Calculations on Fe3Pt2Pd (Imma) (spins ferromagnetic) with DFT-r2SCAN yield a magnetization M of 1.77 μ_B/atom.
Calculations on hexagonal intermetallic PuOs2 (P6_3/mmc, no. 194) with DFT (LDA) yield a magnetization M of 1.45 μ_B/atom.